When Cl_S (site 4 of 4) in PbZnS2 in P3m1 (1 in 16) is calculated with HSE06+D3(BJ) (remark: doubtful: the run may have ended in a false, metastable or unconverged electronic or spin state), the calculated E_gap (HOMO-LUMO) is 0.000 eV, the net spin magnetization integrated over the cell is 0.500 μ_B and the largest single-site spin moment (m_max) is 0.064 μ_B.